Simulation summary

Compound, Space group, Case, Functional, Result
hafnium silicate, P-6m2, under biaxial strain of +2% in the (10-10) plane, PBEsol, ΔE vs. the undeformed cell 6.550 meV/atom; average in-plane stress (tensile positive) 2.328 GPa
calcite-type gallium borate, -, under biaxial strain of +2% in the (0001) plane, PBEsol, ΔE vs. the undeformed cell 10.01 meV/atom; average in-plane stress (tensile positive) 9.436 GPa
Zr3HfO8, I-42m, uniaxial strain ε = +1% along [001], PBE, ΔE vs. the undeformed cell 0.712 meV/atom; uniaxial stress (tension positive) 2.335 GPa
Hf3Al3C5, P63/mmc, "+2% biaxial strain in the (0001) plane, other dimensions held", CHGNet 0.3.0 (machine-learned potential), ΔE vs. the undeformed cell 13.63 meV/atom; average in-plane stress (tensile positive) 8.860 GPa